DFT results

Crystal	Space group	System	Method	Remark	Result	expt.
D022 VPt$_3$	No. 139	+2.4% biaxial strain in the (001) plane	MS-PBEl	-	density of states within about 0.2 eV of the Fermi level 0.898 states/eV per atom; mean Fermi velocity 3.279 10⁵ m/s; spin polarisation near the Fermi level 43.81 %; largest spin moment on one atom 1.179 μB	unstrained VPt3 (phase not stated): ordered moment 1 μB (for V, 1.7 K, atomically ordered)
Y$_3$C	No. 166	at 1.5 GPa	LAK	-	density of states within about 0.2 eV of the Fermi level 1.048 states/eV per atom; mean Fermi velocity 1.856 10⁵ m/s	-
CuSnSb	No. 107	-	rVV10	-	density of states within about 0.2 eV of the Fermi level 0.485 states/eV per atom; mean Fermi velocity 7.819 10⁵ m/s	-
Ag$_5$Pt$_4$Ni	No. 47	-	DFT-LDA	-	density of states within about 0.2 eV of the Fermi level 0.867 states/eV per atom; shear modulus (Hill average) 36.31 GPa; Young's modulus (Hill average) 102.9 GPa; largest spin moment on one atom 0.034 μB; Poisson's ratio (Hill average) 0.416; longitudinal speed of sound in a polycrystal 4.061 km/s	-
Ta$_2$CrOs	No. 123	-	HSE06 hybrid DFT	-	density of states within about 0.2 eV of the Fermi level 0.187 states/eV per atom; mean Fermi velocity 5.155 10⁵ m/s; shear modulus (Hill average) 137.7 GPa; Young's modulus (Hill average) 355.2 GPa; elastic constant C11 537.9 GPa; elastic constant C12 149.3 GPa	-
BaAu$_3$Cu$_2$	No. 191	-	r2SCAN meta-GGA	-	density of states within about 0.2 eV of the Fermi level 0.463 states/eV per atom; shear modulus (Hill average) 22.30 GPa; Young's modulus (Hill average) 61.78 GPa; elastic constant C11 101.0 GPa; elastic constant C12 73.51 GPa; elastic constant C13 82.25 GPa	-
NdBiTe	P4/nmm	-	r2SCAN meta-GGA	doubtful	density of states within about 0.2 eV of the Fermi level 0.471 states/eV per atom	-
ZrTaRu$_2$	No. 123	-	DFT (PBEsol)	-	density of states within about 0.2 eV of the Fermi level 0.823 states/eV per atom; mean Fermi velocity 3.400 10⁵ m/s	-
TaRh$_2$	No. 63	-	DFT (PBEsol)	-	density of states within about 0.2 eV of the Fermi level 0.666 states/eV per atom	-
Hf (hafnium)	No. 229	-	DFT-LDA	-	density of states within about 0.2 eV of the Fermi level 1.870 states/eV per atom; mean Fermi velocity 4.006 10⁵ m/s	-
RuNi$_5$Cu$_2$	No. 187	at 10 GPa	DFT (PBEsol)	-	density of states within about 0.2 eV of the Fermi level 1.558 states/eV per atom; spin polarisation near the Fermi level -63.19 %; largest spin moment on one atom 0.698 μB	-
Ta$_3$Cr$_5$	No. 65	+3% uniaxial strain along [010]	WC	-	density of states within about 0.2 eV of the Fermi level 0.693 states/eV per atom	-
Pt2Co7Ni	P3m1	at 20 GPa	r²SCAN-L	-	density of states within about 0.2 eV of the Fermi level 0.689 states/eV per atom; spin polarisation near the Fermi level -57.46 %; largest spin moment on one atom 1.770 μB	-
Sc$_4$FeAl$_3$	No. 123	+2.4% biaxial strain in the (001) plane	r2SCAN meta-GGA	-	density of states within about 0.2 eV of the Fermi level 0.327 states/eV per atom; mean in-plane stress, positive in tension 2.307 GPa	-
Pt$_4$Rh	No. 87	on the lattice of Co4Rh	r2SCAN meta-GGA	-	density of states within about 0.2 eV of the Fermi level 1.225 states/eV per atom	-
WCr4Mo2	R-3m	-	r2SCAN meta-GGA	-	density of states within about 0.2 eV of the Fermi level 0.609 states/eV per atom	-
Rh$_3$PtAl$_4$	No. 166	-	DFT (PBEsol)	-	density of states within about 0.2 eV of the Fermi level 0.660 states/eV per atom	-
Ta$_4$Mo$_3$Ir	No. 47	+2.4% biaxial strain in the (001) plane	WC	-	density of states within about 0.2 eV of the Fermi level 0.582 states/eV per atom	-
Mn$_2$FeCoO$_4$	No. 82	-	r2SCAN meta-GGA	not the ground state	density of states within about 0.2 eV of the Fermi level 0.468 states/eV per atom; spin polarisation near the Fermi level -35.02 %; largest spin moment on one atom 4.347 μB	-
Hf$_4$AuGeC$_2$	No. 187	-	DFT (PBEsol)	-	density of states within about 0.2 eV of the Fermi level 0.445 states/eV per atom; shear modulus (Hill average) 81.34 GPa; Young's modulus (Hill average) 210.4 GPa; elastic constant C11 291.6 GPa; elastic constant C12 102.0 GPa; elastic constant C13 111.0 GPa	-
NbAu$_6$Ag	No. 12	-	DFT (PBEsol)	-	density of states within about 0.2 eV of the Fermi level 0.444 states/eV per atom	-
CaRhPdGe$_2$	No. 119	-	DFT-LDA	-	density of states within about 0.2 eV of the Fermi level 0.574 states/eV per atom	-
W$_5$V$_2$	No. 139	on the lattice of Nb5V2	r2SCAN meta-GGA	-	density of states within about 0.2 eV of the Fermi level 0.591 states/eV per atom	-
IrCo$_3$	No. 12	-	DFT (PBEsol)	-	density of states within about 0.2 eV of the Fermi level 1.514 states/eV per atom; mean Fermi velocity 2.643 10⁵ m/s; spin polarisation near the Fermi level -15.93 %; largest spin moment on one atom 1.520 μB	-